TASK predicts that an O vacancy with added H near the interface of amorphous Al2O3 on β-Ga2O3(-201) (1.1 Å into the β-Ga2O3 from interface 1) (remark: one site in one model; the passivant doesn't stay bonded at the defect; its depth differs with its charge; the same calculation in HSE06 missed its lab check) has a defect transition energy (+3/+1) measured upward from the top of the β-Ga2O3 valence band of 1.35 eV.